1. solid Hf(C6H10NO2)2(OtBu)2 (C6H10NO2 has SMILES CC([O-])=CC(=O)N(C)C), molecular solid, space group: C2/c, formula units per primitive cell: 2, packing: hypothetical, from the Ti analog: rev-vdW-DF2 (remark: this method missed its lab check on differences between like compounds) zero-point energy change on sublimation -5.9 kJ/mol
2. the sublimation 1/2 In2(C4H7O3)2(Me)4(s) → InC6H13O3(g) (C4H7O3 has SMILES COC(=O)C(C)[O-]), molecular crystal, space group P21: rev-vdW-DF2 (remark: this method missed its lab check on differences between like compounds) zero-point energy change on sublimation -5.5 kJ/mol
3. solid Ir(cod)(C5H5), molecular solid, space group: P21/c, formula units per primitive cell: 4, packing: hypothetical, from the Co analog: rev-vdW-DF2 (remark: this method missed its lab check on differences between like compounds) zero-point energy change on sublimation -2.5 kJ/mol